DFT results

Calculations on Fd-3m NdPt2(100) on I41/amd Sn(100) with r²SCAN+rVV10 yield a W_sep of 2.30 J/m^2, a shortest nearest-neighbor distance across the interface of 2.67 Å and a junction contact potential of 0.282 eV.